Calculated properties

Calculations on BaTb2PdO5 (P4/mbm) with HSE (remark: 4f levels left out) yield a computed E<sub>g</sub> (direct) of 4.06 eV.
With r²SCAN, we obtain for Tl<sub>2</sub>PbOsO<sub>6</sub> (#148) a Tl 6s orbital occupancy per atom of 1.7, an occupied Tl 6s band centre relative to the VBM of -3.52 eV, a Tl 6p orbital occupancy per atom of 0.6, an occupied Tl 6p band centre relative to the VBM of -3.74 eV, a Pb 6s orbital occupancy per atom of 1.8 and an occupied Pb 6s band centre relative to the VBM of -6.02 eV.
With r2SCAN+rVV10, we obtain for C<sub>14</sub>H<sub>18</sub>F<sub>2</sub>N<sub>6</sub>O<sub>6</sub> (#2) a C 2p orbital occupancy per atom of 2.4, an occupied C 2p band centre relative to the VBM of -5.44 eV, a H 1s orbital occupancy per atom of 0.6, an occupied H 1s band centre relative to the VBM of -6.03 eV, an O 2p orbital occupancy per atom of 4.7 and an occupied O 2p band centre relative to the VBM of -3.62 eV.
With r2SCAN+rVV10, we obtain for ScPaCl6 (C2/m) an in-plane m<sub>e</sub>* of 0.57 mₑ, a m*<sub>DOS</sub> (electrons) of 4.4 mₑ, a conduction band effective density of states N<sub>c</sub> at 300 K of 2.3e+20 per cm³, a gap to the next-higher conduction band in the same spin channel of 0.06 eV, a m<sub>h</sub>* of 1.2 mₑ and an effective hole mass in the layer plane of 0.81 mₑ.
With r2SCAN+rVV10, we obtain for Ag2CuSbSe4 (I-42m) an Ag-4d N(E<sub>F</sub>) per eV per Ag atom of 0.055, a Cu-3d N(E<sub>F</sub>) per eV per Cu atom of 0.13, a Sb-5s N(E<sub>F</sub>) per eV per Sb atom of 0.065, a Sb-5p N(E<sub>F</sub>) per eV per Sb atom of 0.013 and a Se-4p N(E<sub>F</sub>) per eV per Se atom of 0.16.
With r2SCAN+U, we obtain for LiAc<sub>3</sub>Fe<sub>2</sub>O<sub>9</sub> (#164) a density of states at the Fermi energy including spin-orbit interaction of 0.08 per eV per atom.
Calculations on Ba3YbNb2O9 (P-3m1) with r²SCAN yield a density of states at the Fermi energy including spin-orbit interaction of 0.44 per eV per atom.
With r2SCAN+rVV10, we obtain for AuMo<sub>6</sub>Te<sub>6</sub> (#5) a density of states at the Fermi energy including spin-orbit interaction of 0.37 per eV per atom.
Calculations on La<sub>6</sub>AuGa (#139) with r²SCAN yield an unscreened intraband plasma energy of 3.06 eV, a lowest bare plasma energy over all polarisations of 2.71 eV, a position of the lowest plasmon resonance of 9.92 eV, a plasmonic quality factor −ε<sub>1</sub>/ε<sub>2</sub> at 633 nm of 0.53, a fraction of incident sunlight absorbed by an opaque specimen of 31 % and a VLT (10 nm film) of 18 %.
Calculations on Y<sub>5</sub>Cr<sub>2</sub>C<sub>7</sub> (#65) with r²SCAN yield a maximum ρλ over the transport axes of 610 ×10⁻¹⁶ Ω m².
Calculations on HfTiCAs (P-6m2) with r²SCAN yield an average volume per atom of 14.6 Å³ per atom.
With HSE, we obtain for La<sub>2</sub>CoFeO<sub>6</sub> (#148) a computed electronic band gap of 3.03 eV.